formula  symmetry  system  method  remark  result
polar orthorhombic hafnium(IV) oxide  Pca2_1, orthorhombic  nearest-neighbor Ta_Hf–H_i pair, charge -1, spin 1/2, about C1 symmetry, nucleus: Hf with 7 O at 2.06 to 2.25 Å, 3.67 Å from the atom with the most spin  hybrid DFT (HSE06)  the electron may be partly the host's own  net spin on the atom (in its Voronoi cell) 0.003 electrons; net d spin on the atom (in its PAW sphere) 0.003 electrons
PtAl2  Fm-3m  interstitial O, having pushed one Pt off its site  LAK + defect scattering theory  not checked against measurements; less reliable, as a host atom has left its site; another form has nearly the same energy  residual resistivity in the dilute limit 17.4 μΩ cm per at.%
V_O in an W(110)/a-Al2O3/W(110) stack with 6.2 extra O atoms per nm²  -  5.7 angstrom from the electrode's outer atomic plane at interface no. 2, inside non-crystalline Al2O3, bonding partners 3 Al, 8.8×10¹³ per square centimetre  LAK  one site in one model  charge state at the electrode's Fermi level 0.00 e
TMS-silylated amorphous SiO2 with 2.1 O-SiMe3 and 2.1 OH per nm²  -  I atom (bonded to Hf; one of 4 alike) of intact adsorbed HfI4, at a coverage of 0.69/nm²  PBEsol ΔSCF on r²SCAN+rVV10 geometries  its lab check passed, but had no case like this; one small patch, and a learned potential made the glass; the surface is metastable, as it has a lower form  core-level I 3d5/2 binding energy (from the vacuum level of the adsorbate-free surface, calibrated to one measured line) 623.83 eV
an N vacancy with added 2 H near the interface of Si2N2O on Si(001)  -  0.2 Å into the Si from interface 1  DFT (r2SCAN)  one site in one model; not checked against measurements  binding energy (positive if bound) relative to 2 separate atoms of interstitial H 4.5 Å into the amorphous Si2N2O (Fermi level at the CBM of Si) -0.31 eV
amorphous InGaZnO_x (In/Ga/Zn molar ratio 2/3/1)  -  O atom (neighbours Ga at 1.87 Å (which has 4 O), In at 2.09 Å (4 O), In at 2.15 Å (5 O); 2.56 Å from the defect) at an O vacancy with one H 3.0 Å away (charge 0; as H on metal; the missing O was bonded to 2 In, 1 Ga and 1 Zn; the metals nearest to the vacant site are In at 1.9 Å, In at 2.0 Å, In at 2.6 Å, In at 2.9 Å and In at 3.4 Å)  LAK on r²SCAN geometries  not checked against measurements; a learned potential made the glass; the structure isn't a minimum in HSE06; this form is never the stable one in HSE06  isotropic ¹⁷O hyperfine coupling -63.5 MHz; principal ¹⁷O hyperfine value (smallest in size) -50.0 MHz; principal ¹⁷O hyperfine value (middle in size) -50.3 MHz; principal ¹⁷O hyperfine value (largest in size) -90.3 MHz
V_O near the a-SiO2/a-InGaZnO4 interface  -  0.1 Å from interface 2 on the amorphous SiO2 side  hybrid DFT (HSE06)  one site in one model; shallow levels aren't counted; a nearby site is lower; a lower state of another sort isn't counted  stable charge with the Fermi level at the VBM of amorphous InGaZnO4 2 e; stable charge with the Fermi level at the CBM of amorphous InGaZnO4 0.00 e
F at the Σ11 (113)[1-10] symmetric tilt grain boundary of fcc Al  -  solute swapped for an Al atom 0.2 Å from the plane of the boundary, one per 0.93 nm² of boundary area  DFT (r2SCAN)  this method missed its lab check; the solute relaxes over 1 Å off that site  segregation energy from its most stable form, off the lattice sites beside an empty Al site, in bulk Al (negative if bound) -0.54 eV